the reaction Ru(C6H6)(chd)* + O* → Ru(cyclo[CCHCHCHCHCH])(chd)* + OH* on Ru(0001) precovered with 7.5 O per nm², 1.59 nm² cell, chd: 1,3-cyclohexadiene by rev-vdW-DF2 (remark: this method missed its lab check on clean surfaces' barriers; a lower path, on which other bonds change too, may exist; the clean surface's cell may differ in width) -> ΔΔE_TS (covered − clean, each vs. gas phase) 1.16 eV